Calculated properties

reaction AlH(CH3)2* → AlH(CH3)* + CH3* on Al-terminated γ-TiAl(110) precovered with 3.7 CH3CH(CH3)O per nm², 1.37 nm² surface supercell by harmonic transition-state theory on optB88-vdW//rev-vdW-DF2 (remark: the same calculation in rev-vdW-DF2 missed its lab check on clean surfaces' barriers; an adsorbed state may be short-lived; the layer rearranges into a higher form than its reference, and a lower one may exist; the search may have missed a lower arrangement of the layer; the barrier may be far too high, as the top wasn't joined to the reactant; no saddle, as the path falls straight to the products; further bonds break past the saddle) => log10(kf/s⁻¹) at 200 °C 2.7, log10(kf/s⁻¹) at 300 °C 4.4, log10(kf/s⁻¹) at 400 °C 5.6
reaction Ir(C2H4)2(acac)* → Ir(C2H4)(acac)* + C2H4* on Ir(111) precovered with 6.2 CH3 per nm², 1.61 nm² cell, acac: acetylacetonate by harmonic transition-state theory on optB88-vdW//rev-vdW-DF2 (remark: the same calculation in rev-vdW-DF2 missed its lab check on clean surfaces' barriers; a lower path may have been missed; no saddle was found on the path; may be too fast, as any rise to the separated fragments isn't counted) => log10(kf/s⁻¹) at 200 °C -7.1, log10(kf/s⁻¹) at 300 °C -3.5, log10(kf/s⁻¹) at 400 °C -1.0, common logarithm of the reaction probability per surface collision from the gas phase at 300 °C, layer blocking not included -13.7